{"formula": "Cm InGa3N4(010) [wurtzite (11-20)] on P63mc GaN(11-20)", "xc": "r2SCAN+rVV10 with HSE06 band edges", "VBO (InGa3N4 − GaN) [eV]": 0.265, "CBO (InGa3N4 − GaN) [eV]": -0.747}